Computed values

cubic rubidium hexafluorotitanate(IV), S incorporated on the F sublattice, on 1 of 24 sublattice sites by PBEsol => average distance from the dopant site to its nearest neighbor 2.417 Å, relative change in volume per atom 6.980 %
cesium neptunium bromide Cs₂NpBr₆ in Fm3̄m, cubic, S incorporated on the Br sublattice, on 1 of 24 sublattice sites by PBEsol (remark: not the ground state) => average distance from the dopant site to its nearest neighbor 2.370 Å
Sr₂GeO₄ (strontium orthogermanate) in Ama2, orthorhombic, S incorporated on the O sublattice (site 1 of 3), on 1 of 24 sublattice sites by PBEsol => average distance from the dopant site to its nearest neighbor 2.162 Å
barium tungsten nitride BaWN₃ in C2/m, monoclinic, P incorporated on the N sublattice (next to 1 N), on 1 of 18 sublattice sites by r²SCAN => average distance from the dopant site to its nearest neighbor 1.725 Å, relative change in volume per atom 1.542 %
VOF2 in P21/c, As substituting for O, 1 in 8 by r²SCAN => average distance from the dopant site to its nearest neighbor 1.671 Å, relative change in volume per atom 7.566 %